Computed values

At the r²SCAN level, TiNb2S4 (C2/m) shows a log moment slope with log volume of 0.65 and a hydrostatic bulk modulus of 105 GPa. According to r²SCAN, Hf₂CrB₆ (P6/mmm) has a log moment slope with log volume of 1.39 and a hydrostatic bulk modulus of 238 GPa. At the r²SCAN+rVV10 level, CrTe₂ (P6₃mc) shows a log moment slope with log volume of 0.45 and a hydrostatic bulk modulus of 36.2 GPa. According to r²SCAN, CaRu₃O₁₂ (R3c) has a log moment slope with log volume of 0.06 and a hydrostatic bulk modulus of 6.5 GPa. At the r²SCAN level, CoPt6Al (P4/mmm) shows a log moment slope with log volume of 0.56 and a hydrostatic bulk modulus of 245 GPa. According to r²SCAN, TiV2Pd (P42/mmc) has a log moment slope with log volume of 5.61 and a hydrostatic bulk modulus of 148 GPa. According to r²SCAN, ScTiCo₂Sb₂ (Pmn2₁) has a log moment slope with log volume of 14.0 and a hydrostatic bulk modulus of 129 GPa. According to r²SCAN, Nb₂V₂CoNi (Amm2) has a log moment slope with log volume of 6.90 and a hydrostatic bulk modulus of 194 GPa. At the r²SCAN level, HfNi₉Al₂ (P4/mmm) shows a log moment slope with log volume of 1.20 and a hydrostatic bulk modulus of 201 GPa. At the r²SCAN level, Ta3W2Cr (Cmmm) shows a log moment slope with log volume of 7.40 and a hydrostatic bulk modulus of 212 GPa. According to r²SCAN, Ag2CuF6 (P21/c) has a log moment slope with log volume of -0.02 and a hydrostatic bulk modulus of 65.0 GPa. At the r²SCAN level, VCr2Rh5 (I4/mmm) shows a log moment slope with log volume of 1.77 and a hydrostatic bulk modulus of 215 GPa.